We ran scalar-relativistic r²SCAN on an isolated P⁰–La⁰ atom pair (lowest state found, referenced to the free atoms) (remark: not checked against measurements) and found that its interaction energy at a separation of 0.25 Å is 8789.2 eV, its interaction energy at a separation of 0.3 Å is 5825.5 eV, its interaction energy at a separation of 0.35 Å is 3928.5 eV, its interaction energy at a separation of 0.4 Å is 2742.5 eV, its interaction energy at a separation of 0.45 Å is 1986.3 eV and its interaction energy at a separation of 0.5 Å is 1483.7 eV. We ran scalar-relativistic ωB97M-V on an isolated pair of neutral Lu and Os atoms (lowest electronic state found, relative to the separate atoms) (remark: not checked against measurements) and found that its interaction energy at a separation of 0.45 Å is 7152.8 eV, its interaction energy at a separation of 0.5 Å is 5027.1 eV, its interaction energy at a separation of 0.6 Å is 2548.0 eV, its interaction energy at a separation of 0.7 Å is 1366.9 eV, its interaction energy at a separation of 0.8 Å is 768.6 eV and its interaction energy at a separation of 0.9 Å is 442.9 eV. We ran scalar-relativistic MP2 on an isolated pair of neutral Mn and As atoms (lowest electronic state found, relative to the separate atoms) (remark: not checked against measurements) and found that its interaction energy at a separation of 0.9 Å is 170.0 eV, its interaction energy at a separation of 1.3 Å is 27.70 eV, its interaction energy at a separation of 1.4 Å is 17.54 eV, its interaction energy at a separation of 1.5 Å is 10.91 eV, its interaction energy at a separation of 1.6 Å is 7.287 eV and its interaction energy at a separation of 1.8 Å is 2.908 eV. We ran scalar-relativistic CCSD(T) on an isolated Sn⁰–Tl⁰ atom pair (lowest state found, referenced to the free atoms) (remark: not checked against measurements; lacks spin-orbit coupling, which matters here) and found that its interaction energy at a separation of 1.2 Å is 146.4 eV, its interaction energy at a separation of 1.3 Å is 94.39 eV, its interaction energy at a separation of 1.4 Å is 61.08 eV, its interaction energy at a separation of 1.5 Å is 39.63 eV, its interaction energy at a separation of 1.6 Å is 25.67 eV and its interaction energy at a separation of 1.8 Å is 10.44 eV. When an isolated pair of neutral Fe and Cd atoms (lowest electronic state found, relative to the separate atoms) is calculated with scalar-relativistic CCSD(T) (remark: not checked against measurements), the interaction energy at a separation of 1.5 Å is 19.25 eV, the interaction energy at a separation of 1.6 Å is 12.97 eV, the interaction energy at a separation of 1.8 Å is 5.774 eV, the interaction energy at a separation of 2 Å is 2.602 eV, the interaction energy at a separation of 2.2 Å is 1.280 eV and the interaction energy at a separation of 2.4 Å is 0.808 eV. When an isolated Kr⁰–Ba⁰ atom pair (lowest state found, referenced to the free atoms) is calculated with scalar-relativistic r²SCAN (remark: not checked against measurements), the interaction energy at a separation of 3.75 Å is 0.101 eV and the interaction energy at a separation of 4 Å is 0.075 eV. When an isolated Xe⁰–Tl⁰ atom pair (lowest state found, referenced to the free atoms) is calculated with scalar-relativistic MP2 (remark: not checked against measurements; lacks spin-orbit coupling, which matters here), the interaction energy at a separation of 3.25 Å is 0.035 eV and the interaction energy at a separation of 3.5 Å is -0.044 eV. We ran scalar-relativistic PBE0 on an isolated Ru⁰–Sn⁰ atom pair (lowest state found, referenced to the free atoms) (remark: not checked against measurements) and found that its interaction energy at a separation of 1.4 Å is 43.64 eV, its interaction energy at a separation of 1.5 Å is 27.69 eV, its interaction energy at a separation of 1.6 Å is 17.15 eV, its interaction energy at a separation of 1.8 Å is 5.043 eV, its interaction energy at a separation of 2 Å is -0.064 eV and its interaction energy at a separation of 2.2 Å is -1.954 eV.